DFT results

We ran RPBE ΔSCF on r2SCAN+rVV10 geometries on a surface Pd atom (bonded to 9 Pd, and to N of the adsorbate; 0.1 Å above the adsorbate-free surface's top heavy atom; one of 2 alike) beside the adsorbed product of the step SiMe3(NMe2) → SiMe3* + NMe2* on bare Pd(111) surface (θ = 0.95 nm⁻²) (remark: its lab check passed, but had no case like this; the product may have lower forms) and found that its core-level Pd 3d5/2 binding energy (from the Fermi level, calibrated to one measured line) is 335.46 eV and its core-level Pd 3d5/2 binding-energy shift (relative to the substrate's own line) is 0.37 eV.